crystal, space group, case, method, remark, top optical phonon [cm⁻¹], observed
15R-SiC, R3m, +0.8% biaxial strain in the (11-20) plane, HSE06, without LO-TO splitting, 943, "unstrained SiC (15R, R3m): highest zone-centre phonon = 965 cm⁻¹ (Raman)"